[r2SCAN meta-GGA] tetragonal Cu6TaNbS8 in P-4m2, no. 115 (remark: without LO-TO splitting): highest-frequency Γ mode without LO–TO splitting = 435 1/cm
[PBEsol+U] orthorhombic TiTaO4 in Cmmm, no. 65 (remark: without LO-TO splitting): highest-frequency Γ mode without LO–TO splitting = 793 1/cm
[r2SCAN meta-GGA] SbO(AsO4) in P212121 (remark: without LO-TO splitting): highest-frequency Γ mode without LO–TO splitting = 955 1/cm
[r2SCAN meta-GGA] hexagonal EuCuP in P63/mmc, no. 194 (remark: without LO-TO splitting): highest-frequency Γ mode without LO–TO splitting = 294 1/cm
[r2SCAN meta-GGA] monoclinic TbO(OH) (terbium oxyhydroxide) in P21/m, no. 11 (remark: without LO-TO splitting): highest-frequency Γ mode without LO–TO splitting = 3807 1/cm
[r2SCAN meta-GGA] orthorhombic RbNd2CuS4 in Cmcm, no. 63 (remark: without LO-TO splitting): highest-frequency Γ mode without LO–TO splitting = 321 1/cm
[r²SCAN+U] VOF in Pmn21 (remark: has imaginary modes; without LO-TO splitting): highest-frequency Γ mode without LO–TO splitting = 718 1/cm
[r2SCAN meta-GGA] monoclinic K2PaF7 (potassium heptafluoroprotactinate(V)) in C2/c, no. 15 (remark: without LO-TO splitting): highest-frequency Γ mode without LO–TO splitting = 543 1/cm
[r2SCAN meta-GGA] rhombohedral Sr4RhO6 in R-3c, no. 167 (remark: without LO-TO splitting): highest-frequency Γ mode without LO–TO splitting = 556 1/cm
[r²SCAN+rVV10] MgZnSe2 in Pmc21 (remark: without LO-TO splitting): highest-frequency Γ mode without LO–TO splitting = 299 1/cm
[r2SCAN meta-GGA] cubic cesium lead fluoride (remark: has imaginary modes; without LO-TO splitting): highest-frequency Γ mode without LO–TO splitting = 160 1/cm
[r²SCAN+U] monoclinic Mo8O23 in P2/c, no. 13 (remark: without LO-TO splitting): highest-frequency Γ mode without LO–TO splitting = 940 1/cm
[r²SCAN+U] rhombohedral Mg2TaVO6 in R3, no. 146 (remark: without LO-TO splitting): highest-frequency Γ mode without LO–TO splitting = 794 1/cm
[r2SCAN meta-GGA] rhombohedral Rb2SrCr2O8 in R-3m, no. 166 (remark: has imaginary modes; without LO-TO splitting): highest-frequency Γ mode without LO–TO splitting = 975 1/cm
[r²SCAN+rVV10] monoclinic Sr2CaMgSe4 in P2/m, no. 10 (remark: without LO-TO splitting): highest-frequency Γ mode without LO–TO splitting = 240 1/cm
[r2SCAN meta-GGA] triclinic Li4P4O8N4H4·4H2O in P-1, no. 2 (remark: without LO-TO splitting): highest-frequency Γ mode without LO–TO splitting = 3545 1/cm
[r2SCAN meta-GGA] In3GaP4 in P-43m (remark: without LO-TO splitting): highest-frequency Γ mode without LO–TO splitting = 335 1/cm
[r²SCAN+rVV10] monoclinic AgS2 in C2/m, no. 12 (remark: without LO-TO splitting): highest-frequency Γ mode without LO–TO splitting = 545 1/cm
[r²SCAN+rVV10] tetragonal Ag2HgI4 (silver tetraiodomercurate) in P-42m, no. 111 (remark: without LO-TO splitting): highest-frequency Γ mode without LO–TO splitting = 125 1/cm
[r2SCAN meta-GGA] monoclinic HoP5 (holmium pentaphosphide) in P21/m, no. 11 (remark: without LO-TO splitting): highest-frequency Γ mode without LO–TO splitting = 508 1/cm
[r²SCAN+U] Co2P5O15 in P2/c (remark: without LO-TO splitting): highest-frequency Γ mode without LO–TO splitting = 1261 1/cm
[r2SCAN meta-GGA] CoRhTiSe4 in Cm (remark: without LO-TO splitting): highest-frequency Γ mode without LO–TO splitting = 321 1/cm
[r2SCAN meta-GGA] Ba3Sb2O8 in R-3m (remark: has imaginary modes; without LO-TO splitting): highest-frequency Γ mode without LO–TO splitting = 773 1/cm
[r2SCAN meta-GGA] orthorhombic YNiPb in Pnma, no. 62 (remark: without LO-TO splitting): highest-frequency Γ mode without LO–TO splitting = 189 1/cm